Computed values

harmonic transition-state theory on r2SCAN+rVV10//rev-vdW-DF2 gives the reaction Ru(C2H5)(CO)2* → Ru(CO)2* + C2H5* on Ru(0001) (remark: the same calculation in rev-vdW-DF2 missed its lab check on barriers; a ligand is bound by another atom than usual) a log10 of the site-normalized backward rate constant in s⁻¹ at unit coverages, 300 °C of 4.7.
harmonic transition-state theory on rev-vdW-DF2 predicts that TaBr(ad) → Ta(ad) + Br(ad) on the Si-terminated TaSi2(10-12) slab pre-dosed with 3.9 Cl per nm² (lateral cell area: 1.53 nm²) (remark: this method missed its lab check on clean surfaces' barriers; an adsorbed state may be short-lived; only an estimate, as no saddle converged) has a log10 of the site-normalized backward rate constant in s⁻¹ at unit coverages, 300 °C of 7.4.
harmonic transition-state theory on RPBE//rev-vdW-DF2 predicts that the reaction Al(CH3CH(CH2)CH3)3* → Al(CH3CH(CH2)CH3)2* + CH3CH(CH2)CH3* on Al-terminated θ-CuAl2(001) (remark: no saddle, as the path falls straight to the products) has a log10 of the site-normalized backward rate constant in s⁻¹ at unit coverages, 300 °C of 2.3 and a log10 of the probability of reaction per surface impingement from the gas at 300 °C of -13.9.
harmonic transition-state theory on r2SCAN+rVV10//rev-vdW-DF2 predicts that H loss from Si2H6* to form SiH3SiH2* and H* on the Si-terminated (111) facet of C54-type TiSi2 already bearing 5.9 I adatoms per nm² (lateral cell area: 1.36 nm²) (remark: the same calculation in rev-vdW-DF2 missed its lab check on clean surfaces' barriers; the surface itself rearranges; the layer rearranges into a higher form than its reference, and a lower one may exist; the layer has a lower arrangement that the search missed) has a log10 of the site-normalized backward rate constant in s⁻¹ at unit coverages, 300 °C of 6.8.
harmonic transition-state theory on optB88-vdW//rev-vdW-DF2 gives CH3N(CH3)CH2CHN(CH3)CH3 transfer from adsorbed Co(CH3N(CH3)CH2CHN(CH3)CH3)Cl2 to the Si-terminated CoSi2(111) surface to leave adsorbed CoCl2 (remark: the same calculation in rev-vdW-DF2 missed its lab check on barriers) a log10 of the site-normalized backward rate constant in s⁻¹ at unit coverages, 300 °C of 10.1.
harmonic transition-state theory on optB88-vdW//rev-vdW-DF2 gives the reaction N2O* → N2* + O* on Mo(110) precovered with 2.3 (EtCp) per nm² (1.75 nm² cell) (remark: the same calculation in rev-vdW-DF2 missed its lab check on clean surfaces' barriers) a log10 of the site-normalized backward rate constant in s⁻¹ at unit coverages, 300 °C of -10.5 and a log10 of the reactive sticking probability at 300 °C, assuming no blocking by the layer of 0.0.
harmonic transition-state theory on r2SCAN+rVV10//rev-vdW-DF2 gives the conversion of Mo(NH)F4* and H* to Mo(NH)F3* and HF* on the mixed Mo–N termination of β-Mo2N(001) (remark: the same calculation in rev-vdW-DF2 missed its lab check on barriers; a lower minimum than the products' lies just after the saddle; only an estimate, as no saddle converged) a log10 of the site-normalized backward rate constant in s⁻¹ at unit coverages, 300 °C of 4.7.
harmonic transition-state theory on optB88-vdW//rev-vdW-DF2 gives the reaction CCHCH2CCCHCHC* → CCH2CHC* + CCHCHC* on Rh(211) precovered with 5.6 O per nm² (1.07 nm² cell) (remark: the same calculation in rev-vdW-DF2 missed its lab check on clean surfaces' barriers; the layer rearranges into a higher form than its reference, and a lower one may exist; the barrier may be too high, as the path starts above the reactants' lowest state; the saddle has no imaginary mode on a rigid slab; the surface itself rearranges; the search may have missed a lower arrangement of the layer) a log10 of the site-normalized backward rate constant in s⁻¹ at unit coverages, 300 °C of 0.1.